Simulation summary

TM predicts that the (10$\bar{1}$0) rhombohedral NaYTl$_{2}$Cl$_{6}$ surface [R$\bar{3}$, #148] (8.7 Å film) has an IP of 6.45 eV.